Calculated properties

1. intermetallic Fe3Pt2Ni in C2/m: EAM (force field) B_0 173 GPa
2. intermetallic Sc3RhCu2 in P-3m1: DFT-PBEsol B_0 114 GPa
3. rubidium sodium magnesium oxide (RbNaMgO2) in C2/c: DFT-PBEsol B_0 54 GPa
4. Ni8SnAs2 in P-1: PET-OMat-S (machine-learned potential) B_0 164 GPa
5. strontium digermanide in R-3m: PET-OMAD-S (machine-learned potential) B_0 47 GPa
6. intermetallic Fe3CoPt4 in P4/mmm: DFT-PBEsol B_0 238 GPa
7. GdNiAl in P-62m: SevenNet-0 (machine-learned potential) B_0 92 GPa
8. yttrium zirconium oxide (Y4Zr3O12) in R-3: SevenNet-0+D3(BJ) (machine-learned potential) B_0 132 GPa
9. intermetallic Ir4Ni4Pd in I4/mmm: PET-OMat-S (machine-learned potential) B_0 243 GPa
10. calcium silver gold phosphide (Ca2Ag7AuP4) in Pm: PET-MAD-S 1.6 (machine-learned potential) B_0 79 GPa
11. vanadium cobalt germanide (VCo2Ge) in I4/mmm: DFT-PBEsol B_0 223 GPa
12. intermetallic TiZnBi in I4/mmm: PET-OMat-S (machine-learned potential) B_0 61 GPa
13. magnesium cadmium oxide (Mg2CdO3) in P2/m: SevenNet-l3i5+D3(BJ) (machine-learned potential) B_0 155 GPa
14. PdRb2BrCl2I in Amm2: DFT-PBEsol B_0 11 GPa
15. CdZnPb2As4 in I-4: PET-OMAD-S (machine-learned potential) B_0 48 GPa
16. intermetallic Zr6PtPd in I4/mmm: MACE-MPA-0 (machine-learned potential) B_0 128 GPa
17. Cd5S3Te2 in R3m: PET-MAD-S 1.6 (machine-learned potential) B_0 49 GPa
18. Si2Se in P21/m: r2SCAN+rVV10 B_0 40 GPa
19. intermetallic Ti2NbSn in Ama2: PET-OMat-S (machine-learned potential) B_0 119 GPa
20. intermetallic RhAgAuZn3 in I4/mmm: PET-OMAD-S (machine-learned potential) B_0 134 GPa
21. Ga2Li2SeS3 in C2: PET-MAD-S 1.6+D3(BJ) (machine-learned potential) B_0 46 GPa
22. ZrTi2V2N5 in I4/mmm: PET-OMat-S (machine-learned potential) B_0 243 GPa
23. Cd4S3Se in Pmmm: MACE-MPA-0 (machine-learned potential) B_0 67 GPa
24. 1T-platinum(IV) sulfide in P-3m1: rVV10 B_0 54 GPa
25. intermetallic MoW3Au8 in Imm2: EAM (force field) B_0 166 GPa
26. Mg2ZrTi in P4mm: DFT-PBEsol B_0 61 GPa
27. silver copper fluoride (AgCuF6) in R-3: DFT-r2SCAN B_0 32 GPa
28. ZrNbCN in P3m1: PET-OMAD-S (machine-learned potential) B_0 246 GPa
29. manganese cobalt germanide (MnCo2Ge) in I4/mmm: DFT-PBEsol B_0 226 GPa
30. Sn2Zn2PSb3 in C2: PET-OMAD-S (machine-learned potential) B_0 50 GPa
31. Na4Se3S in P3m1: DFT-PBEsol B_0 26 GPa
32. intermetallic RbNa2Bi in Pmmn: PET-OMat-S (machine-learned potential) B_0 10 GPa